Simulation summary

r²SCAN + T-matrix and Boltzmann transport run on 4H-carborundum, indium substituting for silicon (InSi), 4H polytype, Si(h) site, q = -1, no phonon-carrier scattering, directionally averaged (remark: this method missed its lab check on dopants that give free carriers; the defect's scattering is probably a little low) finished: defect concentration giving ΔκL/κL,0 = −10% at 300 K = 1.3e+18 cm⁻³, defect concentration giving ΔκL/κL,0 = −50% at 300 K = 4.8e+19 cm⁻³
r²SCAN + T-matrix and Boltzmann transport run on IGZO (R3m, rhombohedral), aluminum substituting for indium (AlIn), ordered structure, neutral defect, directionally averaged (remark: this method missed its lab check; the real, disordered material conducts heat much less well) finished: defect concentration giving ΔκL/κL,0 = −10% at 300 K = 1.4e+20 cm⁻³
r²SCAN + T-matrix and Boltzmann transport run on zinc-blende gallium monoarsenide (F-43m, cubic), calcium substituting for gallium (CaGa), charge state -1, free-carrier scattering neglected (remark: this method missed its lab check on dopants that give free carriers; the defect's scattering is probably a little low) finished: defect concentration giving ΔκL/κL,0 = −10% at 300 K = 3.4e+18 cm⁻³, defect concentration giving ΔκL/κL,0 = −50% at 300 K = 8.7e+19 cm⁻³
PBEsol (partly with r²SCAN force constants) + T-matrix and Boltzmann transport run on corundum (aluminum(III) oxide), zirconium substituting for aluminum (ZrAl), charge state +1, free-carrier scattering neglected, directionally averaged (remark: the same calculation in r2SCAN missed its lab check on dopants that give free carriers; the defect's scattering is probably a little low) finished: defect concentration giving ΔκL/κL,0 = −10% at 300 K = 2.2e+19 cm⁻³, defect concentration giving ΔκL/κL,0 = −50% at 300 K = 4.3e+20 cm⁻³